According to hybrid DFT (HSE06), the point defect Ba_Sr in scheelite-type MoO₄Sr (I4₁/a, #88) (1 in every 8 substituted) (remark: doubtful: it includes the strain energy of another functional's geometry) has a substitution energy of 0.13 eV.
According to MACE-MPA-0 (machine-learned potential), the point defect Cl_S (next to 1 Hf and 2 Ta) in HfPt₂S₁₀Ta₂ (P1̄, #2) (1 in every 20 substituted) (remark: doubtful: it includes the strain energy of another functional's geometry) has a substitution energy of -0.55 eV.
According to hybrid DFT (HSE06), the point defect Y_Ca in CaMgSn₆ (P4/mmm, #123) (1 in every 4 substituted) has a substitution energy of -0.43 eV.
According to DFT (PBEsol), S substituting for C (site 3 of 3) in TaNb5C6 (R32) (1 in 12) has a substitution energy of 0.64 eV.